Computed values

[one-shot HSE06 on r²SCAN+rVV10 orbitals and geometries] freestanding anatase-phase (I41/amd) TiO2 nanosheet with (101) faces and 6 cation layers, 2×1 cell with bare faces: 1 Hf substituted for Ti, 39 Å² cell, dopant layer = outermost cation layer (remark: the same calculation in r2SCAN+rVV10 missed its lab check): segregation energy from the film's middle (negative if favorable) = -0.082 eV per Hf
[PBEsol on r²SCAN+rVV10 geometries] isolated slab of 6 cation layers cleaved from bulk rutile GeO2 (P42/mnm) along the (110) plane, 2×1, bare, 1 Hf for Ge per cell (36 Å²), dopants in the cation layer just beneath the outermost one (remark: the same calculation in r2SCAN+rVV10 missed its lab check): segregation energy from the film's middle (negative if favorable) = -0.167 eV per Hf